First-principles data

Q: What does r2SCAN meta-GGA give for HLa₃O₁₂RaSc₄ in Pm, monoclinic?
A: The cell volume per atom is 13.2 A^3/atom.

Q: What does r2SCAN meta-GGA give for Ba3YIr2O9 in P63/mmc?
A: The net magnetic moment μ is 0.06 μ_B/atom.

Task: estimate the r2SCAN meta-GGA result for Co3ZnAl2 in P4/mmm.
Answer: cell volume per atom 11.4 A^3/atom

Task: estimate the r2SCAN+rVV10 result for PdSe₃Te₄Y₈ in R-3m, rhombohedral.
Answer: volume-normalised absorption cross-section of a small spherical particle in water over 400–700 nm 22 μm²/μm³ and volume-normalised absorption cross-section of a small spherical particle in water over 700–1350 nm 12 μm²/μm³